Calculated properties

crystal, case, method, remark, shortest S-Co distance from the solute [Å], shortest S-Si distance from the solute [Å], Bader charge of the S solute [e], Voronoi volume of the S solute [Å³]
S-for-Si substitution at the Si-terminated CoSi2(111)/N-terminated TaN(0001) (WC-type) CSL interface, "most favorable segregation site, 1 solute per 0.86 nm², supercell with 7:12 surface cells, rotation angle 10.9°, in-plane strains in TaN of -2.2% and -2.2%", r²SCAN, "an idealized interface, with no sites tried inside the TaN; a lower structure may exist; the clean interface may be only metastable", 2.15, 2.56, -0.71, 13.5